Computed values

| crystal | space group | theory | incompressibility [GPa] |
|---|---|---|---|
| Hf2CSb | R-3m | PET-MAD-S 1.6 (machine-learned potential) | 133 |
| CdHg4Se3Te2 | #44 | Stillinger-Weber (force field) | 47 |
| hafnium zirconium sulfide HfZrS6 | #6 | PET-MAD-S 1.6+D3(BJ) (machine-learned potential) | 39 |
| WFePt2 intermetallic | #139 | EAM (force field) | 235 |
| scandium cobalt titanium silicide ScCoTiSi2 | #12 | MACE-MPA-0 (machine-learned potential) | 145 |
| CoNiCu2 | P3m1 | DFT (PBEsol) | 194 |
| CsRbSrSn2S4 | #8 | PET-OMAD-S (machine-learned potential) | 23 |
| V8W | I4/mmm | DFT (PBEsol) | 209 |
| HfTa | Pm-3m | HSE06 hybrid DFT | 141 |
| barium aluminum gallium oxide BaAl3GaO7 | #173 | MACE-MPA-0 (machine-learned potential) | 145 |
| Pt2SeS | #123 | SevenNet-l3i5 (machine-learned potential) | 138 |
| MgGaAlSe2STe | #1 | DFT (PBEsol) | 36 |